Calculated properties

Crystal & Symmetry & Functional & Remark & Result \\
\hline
ScAl3N4 & Pm-3m & r²SCAN & - & atomic volume 9.2 Å3/atom \\
triclinic CoWO3(BO3) & P1, triclinic & r2SCAN+U & - & density 6.40 g/cc; energy relative to competing phases 106 meV/atom \\
Ba$_{4}$MgScRuMoO$_{12}$ & Pmmn & r2SCAN+U+rVV10 & - & bulk modulus 151 GPa \\
MoGaB & P-6m2 & r²SCAN & - & atomic volume 12.8 Å3/atom \\
SrCa$_{4}$Si$_{2}$ & I$\bar{4}$m2 & r²SCAN & - & formation energy per atom -0.45 eV per atom \\
CaSn(CO$_{3}$)$_{2}$ & P2$_{1}$2$_{1}$2 & r²SCAN & - & formation energy per atom -1.87 eV per atom \\
ScRu$_{3}$Ge & Fm$\bar{3}$m & r²SCAN & - & largest atom-resolved magnetic moment 1.17 Bohr magnetons; saturation magnetic polarisation J$_{s}$ 0.05 T; magnitude of the spin polarisation of the Fermi-level density of states 15 %; lowest energy among non-FM spin configurations, referenced to FM 13 meV per magnetic atom \\
LaScC2 & P2/m & r2SCAN+rVV10 & - & calculated VBM–CBM gap 0.00 eV \\
La$_{3}$TiP$_{5}$ & P6$_{3}$/mcm & r²SCAN & - & modulus of rigidity (G) 45 GPa; Young's modulus 113 GPa \\
SrPt2 & Fd-3m & derived from r2SCAN and from the RPA on formation and cohesion (on r2SCAN's orbitals) & - & ΔE$_{f}$(RPA) − ΔE$_{f}$(DFT) 0.06 eV per atom \\
Mg$_{4}$Co$_{6}$PdAs$_{6}$ & Im$\bar{3}$m & r2SCAN+rVV10 & - & atomic volume 14.1 Å3/atom \\
CrSeBr & P$\bar{3}$m1 & r2SCAN+rVV10 & the magnetic order is undecided & net spin moment 1.00 Bohr magnetons per atom \\